Computed values

* monoclinic AgCdCsO2 [C2/m]: r2SCAN+rVV10 electron effective mass m* 0.42 m_e